Within LAK with a full core hole on r2SCAN geometries, an O atom (neighbours Ga at 1.83 Å (which has 4 O), Zn at 1.98 Å (4 O), Zn at 2.10 Å (4 O), In at 2.23 Å (6 O)) in amorphous InGaZnO4 (defect-free, quenched sample 8, 1 eV broadening, energy scale calibrated to ZnO's measured peak) (remark: such values missed their lab check; a learned potential made the glass) is found to have a X-ray absorption onset E_onset at the O K edge (0.25 Mb criterion) of 532.10 eV, a centroid energy of the O K-edge absorption spectrum between 528 and 548 eV of 538.71 eV, an O K-edge XAS peak position (1st of 3 peaks) of 533.9 eV, an O K-edge absorption peak energy (2nd of 3 peaks) of 537.8 eV and a photon energy at the 3rd of 3 O K-edge absorption maxima of 543.7 eV.